## the reaction NH3* → NH2* + H* on Mo(110) precovered with 2.3 (EtCp) per nm², 1.75 nm² cell
r2SCAN+rVV10//rev-vdW-DF2 results
remark: the same calculation in rev-vdW-DF2 missed its lab check on clean surfaces' barriers
activation barrier relative to the adsorbed reactant: 0.64 eV
reverse barrier referenced to the products adsorbed separately: 1.90 eV

## fragmentation of surface-bound Mo(NH)I into surface-bound MoI and NH on the (001) face of beta-Mo2N terminated by molybdenum and nitrogen
optB88-vdW//rev-vdW-DF2 results
remark: the same calculation in rev-vdW-DF2 missed its lab check; the program warned about an electronic state; a lower path, on which other bonds change too, may exist
activation barrier relative to the adsorbed reactant: 1.25 eV

## dissociation of adsorbed CF3 into adsorbed CF2 and F on Ir(100)
RPBE//rev-vdW-DF2 results
activation barrier relative to the adsorbed reactant: 0.36 eV

## acac dissociation from adsorbed Rh(acac)(CO)2 into Rh(CO)2* + acac* on Al-precovered Rh(211) (5.6 Al/nm²), 1.78 nm² cell, acac: acetylacetonate
r2SCAN+rVV10//rev-vdW-DF2 results
remark: the same calculation in rev-vdW-DF2 missed its lab check on clean surfaces' barriers; it may split as it lands; the barrier may be too high, as the path starts above the reactants' lowest state; the slab's lower magnetic state isn't used; further bonds break past the saddle
activation barrier relative to the adsorbed reactant: 1.95 eV

## the reaction HfH(cyclo[CCHCHCHCH])Cp(NH)Cl* → HfH(cyclo[CCHCHCHCH])Cp(NH)* + Cl* on Hf/N-terminated HfN(100)
optB88-vdW//rev-vdW-DF2 results
remark: the same calculation in rev-vdW-DF2 missed its lab check
activation barrier relative to the adsorbed reactant: 0.16 eV

## elementary step (CH3)3CNH2* → CH3C(CH2)(CH3)NH2* + H* on the Ru(0001) surface precovered by 1.9 chd nm⁻², 1.59 nm² cell, chd: 1,3-cyclohexadiene
r2SCAN+rVV10//rev-vdW-DF2 results
remark: the same calculation in rev-vdW-DF2 missed its lab check on clean surfaces' barriers
activation barrier relative to the adsorbed reactant: 0.67 eV

## reaction Al(CH3CH(CH2)CH3)I* → AlI* + CH3CH(CH2)CH3* on Al/Cu-terminated η2-CuAl(001) (axes b < c < a)
rev-vdW-DF2 results
remark: this method missed its lab check
activation barrier relative to the adsorbed reactant: 0.61 eV

## the reaction AlHI* → AlH* + I* on Al/Cu-terminated θ-CuAl2(101)
rev-vdW-DF2 results
remark: this method missed its lab check
activation barrier relative to the adsorbed reactant: 0.18 eV